{"compound": "amorphous SiO2 surface with an OH density of 4.1 nm⁻²", "system": "reaction benzotriazole → C6H4N3* + H* (by N-H scission, opening one of the surface's Si-O bonds), simulation cell cross-section 1.45 nm²", "method": "rev-vdW-DF2//r²SCAN+rVV10", "remark": "not checked against measurements; one patch of a glass that a learned potential made; the slab has a lower form", "reaction energy before product desorption, relative to the separated reactants [eV]": -0.40}
{"compound": "thermal ALD of Mo on Mo(110) from Mo(N(CH3)2)4, then AlH3(N(CH3)3)", "system": "doses: 10 Pa for 2 s then 100 Pa for 10 s, with 5 s purges", "method": "a mean-field microkinetic model on optB88-vdW//rev-vdW-DF2 (worse than guessing on published processes)", "remark": "this model missed its lab check; the model has no sink for the precursor's carbon, so any that stays limits growth; saturation is unsure, as dense layers rebuild the surface; the cycles deposit an excess of the co-reactant's metal, with solid AlN favoured; the co-reactant alone keeps depositing its own metal", "net areal density of Mo atoms added per cycle at 100 °C [atoms/nm²]": 0.00, "net areal density of Mo atoms added per cycle at 200 °C [atoms/nm²]": 0.00, "net areal density of Mo atoms added per cycle at 300 °C [atoms/nm²]": 0.054, "net areal density of Mo atoms added per cycle at 400 °C [atoms/nm²]": 0.00}
{"compound": "orthorhombic Hf0.5Zr0.5O2 between TiN(111) electrodes", "system": "mean line of the regular Hf atoms 3 to 5.5 Å from the metal in the orthorhombic Hf0.5Zr0.5O2 in a stack", "method": "PBEsol on r²SCAN geometries", "remark": "one small model of the interface; the frozen core made Hf's shifts 21% too large in test molecules", "std. dev. over atoms of the initial-state Hf 4f BE shift [eV]": 0.25}
{"compound": "TaF5 adsorbed on Al-terminated Al3Ta(110)", "method": "rev-vdW-DF2", "ΔZPVE on adsorption [eV]": 0.02, "Bader net charge Q_ads [e]": -2.31, "work function shift on adsorption at 1 adsorbate per 1.4 nm² [eV]": 0.30, "largest harmonic frequency of the adsorbed species [cm⁻¹]": 581}
{"compound": "CH3I(a) → CH3(a) + I(a) on TiN(100)-N/Ti", "method": "RPBE//rev-vdW-DF2", "transition-state energy referenced to the vapor-phase reactant [eV]": 0.48}
{"compound": "bare Ru(0001) surface", "system": "etch step SF6(g) → 3 F (each on 1 Ru) + SF3 (near the surface, with no covalent bond to it), where the SF3 is held as a cation (SF6 breaking its S-F bond), 1.01 nm^2 surface supercell", "method": "r²SCAN+rVV10", "fluorine-sulfur distance in the transition-state geometry, for the bond that breaks [Å]": 1.69, "lower bound on the imaginary frequency of the first-order saddle point [cm⁻¹]": 352}
{"compound": "O-vacancy defect near the interface of an amorphous Al2O3 film on amorphous InGaZnO4", "system": "6.4 Å into the amorphous InGaZnO4 from interface 1, total charge 0, reaction: the O vacancy + H2 → 2 H on its cations", "method": "RPBE", "remark": "one path at one site in one model; an end point may not be fully relaxed; the path dips below its end; not checked against measurements", "final-state energy relative to the isolated neutral site and gas-phase H2 [eV]": 1.89}
{"compound": "Si(OEt)4 adsorbed on Si0.5Ge0.5(100)-(2×1), with one Cl on each dimer atom", "system": "coverage 0.82 × 10¹⁴ cm⁻², molecular state", "method": "ωB97M-V//r²SCAN+rVV10", "remark": "not checked against measurements; one random arrangement of the alloy", "Ead (negative values indicate attraction to the surface) [eV]": -0.66}